Crystal; Theory; Remark; Log10 of the forward rate constant in s⁻¹ (200 °C, per site at unit coverages); Log10 of the forward rate constant in s⁻¹ (300 °C, per site at unit coverages); Log10 of the forward rate constant in s⁻¹ (400 °C, per site at unit coverages)
the reaction MoOCl4* + SiI3* → MoOCl3* + SiClI3* on Si-terminated hexagonal MoSi2(10-11); harmonic transition-state theory on optB88-vdW//rev-vdW-DF2; "the same calculation in rev-vdW-DF2 missed its lab check on barriers; the surface itself rearranges; an adsorbate has partly split; the path may rise further; only an estimate, as no saddle converged; further bonds break past the saddle"; -5.0; -1.9; 0.3